PET-OMat-S (machine-learned potential) run on Hf₄ZrC₅ (I4/mmm, #139) (remark: without LO-TO splitting) finished: ω_max(Γ) = 600 cm⁻¹
HSE06 run on In₄Ga₃AlSb₈ (Cm, #8), substitutional Sn on the Ga site (site 2 of 3), 1 in 6 (remark: doubtful) finished: substitution energy = 0.93 eV
PET-OMat-S (machine-learned potential) run on Sr₂AgPd₃Al₄ (P-4m2, #115) finished: volume per atom = 20.9 Å^3/atom
MGGAC run on GaAlBN₃ (Cmc2₁, #36), neutral N vacancy (site 1 of 3), 24-atom cell (remark: doubtful: the moment doesn't fit the electron count, so bands are partly filled on this k-mesh) finished: net spin magnetic moment per cell = 0.708 Bohr magnetons, maximum atom-resolved spin moment = 0.126 Bohr magnetons